Computed values

With hybrid DFT (HSE06), we obtain for an interstitial Ti atom in silicon (charge +2, spin 1, about C3v symmetry, nucleus: Si with 4 Si at 2.35 to 2.36 Å, 4.51 Å from the atom with the most spin, mean of 6 alike) (remark: the isotropic part lacks core polarization) a ²⁹Si A-tensor principal component of least magnitude of -2.95 MHz, a ²⁹Si A-tensor principal component of second-largest magnitude of -3.03 MHz and a largest-magnitude principal value of the ²⁹Si hyperfine tensor of -3.61 MHz.